First-principles data

## trigonal Y9Mg3C2 (P-3m1)
r²SCAN results
Y 4d projected DOS at the Fermi level (states/eV per Y atom): 1.18
C 2p projected DOS at the Fermi level (states/eV per C atom): 0.044

## tetragonal Cu2AuSnSe4 (I-42m)
r²SCAN results
calculated Eg^SOC: 0.00 eV

## SrV(PO4)2 (P-1)
r2SCAN+U results
atomic volume: 13.4 A^3/atom

## CaMg4Ga2 (P42/mnm)
r²SCAN results
interband contribution to ε2 at 3 eV: 11
interband contribution to ε2 at 5 eV: 3.2

## LiTlBe2Cl6 (C2/c)
r2SCAN+rVV10 results
energy above the ground-state hull: 52 meV per atom
E_coh: 3.63 eV/atom
crystal density: 3.06 g cm⁻³
ΔEf with SOC: -1.644 eV/atom

## monoclinic Y5Ag2 (C2/c)
r²SCAN results
elastic constant C11: 81.8 GPa
elastic constant C12: 45.3 GPa
elastic constant C13: 22.7 GPa
elastic constant C22: 80.3 GPa
elastic constant C23: 44.0 GPa
elastic constant C33: 73.3 GPa

## hexagonal TlInBi (P-6m2)
r2SCAN+rVV10 results
interband contribution to ε2 at 0.5 eV: 79
interband contribution to ε2 at 0.75 eV: 89
interband contribution to ε2 at 1 eV: 65
interband contribution to ε2 at 1.25 eV: 37
interband contribution to ε2 at 1.5 eV: 27
interband contribution to ε2 at 2 eV: 18

## LiAcI4 (C2/m)
r2SCAN+rVV10 shifted to the HSE06 gap results
long-wavelength refractive index: 1.99
electronic contribution to the dielectric constant: 3.96
refractive index n (λ = 589 nm): 2.06
birefringence Δn at long wavelengths: 0.063
birefringence Δn at 589 nm: 0.074
Abbe no.: 21

## triclinic NaScGe2Cl8 (P-1)
r2SCAN+rVV10 results
hole mass along an axis tilted 21° from [110]: 0.90 m_0
hole effective mass mh* at 21° from [100]: 1.5 m_0
m* of holes at 8° from the normal to (001): 3.9 m_0

## orthorhombic V2O3 (Pbca)
HSE06 results
max abs(m) in V atomic spheres: 1.55 μ_B
lab value: V2O3 (monoclinic, C2/c): ordered moment = 1.2 μB (for V, antiferromagnetic phase)

## monoclinic Li2Pd(OH)6·2H2O (P21/c)
r2SCAN+SOC results
SOC-induced valence-band spin splitting: 0.00 meV
spin-splitting coefficient αVB: 0.00 eV Å
spin-orbit-induced spin splitting in the conduction band: 0.00 meV
spin-splitting coefficient αCB: 0.00 eV Å

## orthorhombic Sr3H5F (Cmcm)
r²SCAN results
mh* along a: 0.42 m_0
hole effective mass along the c axis: 0.49 m_0

## orthorhombic Ti3MoIr2 (Cmmm)
r²SCAN results
Ti 3d PDOS per atom integrated over occupied states: 2.8
occupied Ti 3d band center relative to the Fermi level: -2.62 eV
Mo 4d PDOS per atom integrated over occupied states: 5.5
occupied Mo 4d band center relative to the Fermi level: -2.09 eV
Ir 5d PDOS per atom integrated over occupied states: 7.9
occupied Ir 5d band center relative to the Fermi level: -3.86 eV

## hexagonal Hf2MoB6 (P6/mmm)
r²SCAN results
saturation magnetization: 0.084 T
spin polarization at the Fermi level: -2 %

## orthorhombic AgSCN
r²SCAN results
S 3p PDOS per atom integrated over occupied states: 4.3
centre of gravity of the occupied S 3p states with respect to the top of the valence band: -3.72 eV

## hexagonal KAcTe2 (P63/mmc)
HSE06 results
calculated band gap Eg: 2.44 eV

## trigonal NiGeF6 (P-31c)
r2SCAN+U results
magnitude of CQ(Ge): 2.71 MHz
max. NQR freq. (Ge): 0.452 MHz
Vzz(F): 16.3 ×10²¹ V/m²
asymmetry parameter of the electric field gradient at F: 0.23

## orthorhombic Sb2O5 (Cmcm)
r²SCAN results
electron effective mass along [001]: 0.29 m_0
effective electron mass in the a direction: 0.34 m_0
electron mass parallel to the b-axis: 0.38 m_0

## tetragonal CuMnS2 (P-4m2)
r²SCAN results
density of states at the Fermi level: 0.42 per eV per atom

## LaIrCuSi2 (I-4m2)
r²SCAN results
magnitude of CQ(Cu): 13.7 MHz
max. NQR freq. (Cu): 6.85 MHz
Vzz(Si): -2.42 ×10²¹ V/m²
asymmetry parameter of the electric field gradient at Si: 0.81

## tetragonal Rb4TlCl5 (I4/m)
r2SCAN shifted to the HSE06 gap+SOC results
direct optical absorption onset E_onset at 1 μm⁻¹: 4.58 eV
calculated E_onset − Eg: 0.00 eV
direct optical absorption onset E_onset at 10 μm⁻¹: 4.58 eV
absorption coefficient at 589 nm from direct transitions: 0.00 per μm
limiting efficiency of a 0.5-micrometre-thick solar cell based on the direct absorption spectrum: 0.0 %

## orthorhombic PtS2 (Pnma)
r²SCAN results
electron mass parallel to the b-axis: 0.62 m_0
electron effective mass along [001]: 0.83 m_0
effective electron mass in the a direction: 1.9 m_0

## monoclinic AgNiPd2O6 (C2/m)
r2SCAN+U results
density of states at the Fermi level: 0.040 per eV per atom

## rhombohedral Y3ZrCo8 (R3m)
r²SCAN results
average Bader volume of Y: 14.2 Å3
average Bader volume of Zr: 14.7 Å3
average Bader volume of Co: 15.3 Å3